- α-quartz SiO2, B_{Si}–N_{O} pair, charge state +1, C1 symmetry: RPBE at r2SCAN's lattice mean distance from B to 2 O neighbours (for the defect's B) 1.342 Å, bond length N-O (at the defect) 1.354 Å